Simulation summary

Compound, Space group, Case, Theory, Remark, γ_surf [J/m2], measured
InGaAl3P5, Imm2, "(010) surface, 7.8 Å film", r2SCAN+D4, -, 1.0, -
tetragonal In2Sc3Mg, P4/mmm, "(110)-oriented surface, film 7.5 angstroms in thickness", r2SCAN meta-GGA, -, 1.1, -
orthorhombic SnPb4Se5, Immm, "(100)-oriented surface, film 8.6 angstroms in thickness", PET-OMat-S (machine-learned potential), -, 0.2, -
orthorhombic CoZr3Ge2, Pnma, "(001)-oriented surface, film 10.4 angstroms in thickness", HSE06 hybrid DFT, doubtful: it includes the strain energy of another functional's geometry, 1.9, -
hexagonal Sn2FeY6, P-62m, "(10-10)-oriented surface, film 13.9 angstroms in thickness", r2SCAN meta-GGA, doubtful: it includes the strain energy of another functional's geometry, 1.2, -
cubic ZnCoRhTa, F-43m, "(110)-oriented surface, film 4.2 angstroms in thickness", optPBE-vdW, doubtful: it includes the strain energy of another functional's geometry, 1.9, -
ZrCo2P2, P-3m1, "(11-20) surface, 7.3 Å film", DFT (PBEsol), -, 2.2, -
tetragonal Ir2Sc3Mg, P4/mmm, "(110)-oriented surface, film 8.8 angstroms in thickness", r2SCAN+SOC, doubtful: it includes the strain energy of another functional's geometry, 1.5, -
9R copper, -, "(10-11)-oriented surface, film 10.8 angstroms in thickness", HSE06 hybrid DFT, doubtful: it includes the strain energy of another functional's geometry, 1.4, Cu (Fm-3m): mean surface energy 1.65 J/m² (solid-vapour)
Fe4Pt3Pd2, C2/m, "(001) surface, 7.7 Å film", HSE12s, doubtful: it includes the strain energy of another functional's geometry, 1.8, -
orthorhombic Pb3SeTe2, Pmmn, "(100)-oriented surface, film 6.7 angstroms in thickness", DFT-LDA, doubtful: it includes the strain energy of another functional's geometry, 0.7, -
Li2ZrO3, Cmmm, "(010) surface, 14.2 Å film", rigid-ion Morse (force field), -, 0.7, -
hexagonal CaSrGe, P-62m, "(10-10)-oriented surface, film 6.9 angstroms in thickness", r2SCAN+D3(BJ), -, 0.9, -
rhombohedral Zr3N2, R3m, "(11-20)-oriented surface, film 8.0 angstroms in thickness", HSE06 hybrid DFT, doubtful: it includes the strain energy of another functional's geometry, 2.2, -
tetragonal In4GeS3, I4/mmm, "(100)-oriented surface, film 8.4 angstroms in thickness", HSE06 hybrid DFT, doubtful: it includes the strain energy of another functional's geometry, 0.3, -
Rb2KOCl, Cmcm, "(100) surface, 4.1 Å film", DFT (PBEsol), -, 0.2, -